DFT results

[r2SCAN+D3(BJ)-ATM] rutile IrO₂: electronic density of states near the Fermi level (within about 0.4 eV) = 0.463 states/eV per atom